Calculated properties

We ran r2SCAN+U on Li4Ti3O8 in C2 and found that its ΔHf is -2.95 eV per atom.
When tetragonal gadolinium zirconium platinum selenide (Gd2ZrPt5Se) in I4/mmm is calculated with r2SCAN meta-GGA, the ΔHf is -1.35 eV per atom.
We ran r2SCAN+rVV10 on tetragonal Ag2HgSiTe4 in I-42m and found that its ΔHf is -0.10 eV per atom.
When Ge2SeS in Pmn21 is calculated with r2SCAN+rVV10, the ΔHf is -0.24 eV per atom.
When Li2NiFe3F12 in Cmm2 is calculated with r2SCAN+U, the ΔHf is -2.70 eV per atom.
We ran r2SCAN meta-GGA on K2HgS2 in I4/mmm and found that its ΔHf is -1.01 eV per atom.
When cubic lanthanum gold arsenide (La3Au3As4) in I-43d is calculated with r2SCAN+rVV10, the ΔHf is -1.06 eV per atom.
We ran r2SCAN meta-GGA on tetragonal sodium magnesium carbide (Na2MgC4) in I-4m2 and found that its ΔHf is 0.27 eV per atom.
When MnGeF8 in Imm2 is calculated with r2SCAN meta-GGA, the ΔHf is -2.53 eV per atom.
We ran r2SCAN meta-GGA on NbGaSi in C2/c and found that its ΔHf is -0.39 eV per atom.
We ran r2SCAN+rVV10 on triclinic MnGaSb2O6 in P-1 and found that its ΔHf is -1.76 eV per atom.
When YNiO3 in Pnma is calculated with r2SCAN+rVV10, the ΔHf is -2.59 eV per atom.
When PbFeO(BO3) in Pnma is calculated with r2SCAN+U, the ΔHf is -1.99 eV per atom.
We ran r2SCAN meta-GGA on NpWB4 in Pbam and found that its ΔHf is -0.54 eV per atom.
We ran r2SCAN meta-GGA on CaBe(CO3)2 in I-42d and found that its ΔHf is -2.12 eV per atom.
We ran r2SCAN meta-GGA on monoclinic strontium vanadium oxide (SrV2O6) in C2/m (NM calculation) and found that its ΔHf is -2.81 eV per atom.
When cubic manganese molybdenum nitride (Mn2MoN4) in Fd-3m is calculated with r2SCAN meta-GGA, the ΔHf is -0.43 eV per atom.
When tetragonal cerium tungsten oxide (Ce2W9O28) in I4/mmm is calculated with r2SCAN meta-GGA, the ΔHf is -2.47 eV per atom.
When monoclinic yttrium rhodium silicide (Y3RhSi3) in C2/m is calculated with r2SCAN meta-GGA, the ΔHf is -1.00 eV per atom.
When MgHf3Re2 in P4/mmm is calculated with r2SCAN meta-GGA, the ΔHf is -0.26 eV per atom.
We ran r2SCAN+rVV10 on monoclinic intermetallic Li2MgPd3In2 in Pm and found that its ΔHf is -0.56 eV per atom.
When rhombohedral holmium sulfide (Ho2S3) in R-3c is calculated with r2SCAN+rVV10, the ΔHf is -2.40 eV per atom.
We ran r2SCAN meta-GGA on tetragonal potassium aluminum fluoride (K2AlF5) in P4/mmm and found that its ΔHf is -3.54 eV per atom.
We ran r2SCAN+U+rVV10 on rhombohedral sodium titanium chloride (NaTi2Cl6) in R3 and found that its ΔHf is -1.92 eV per atom.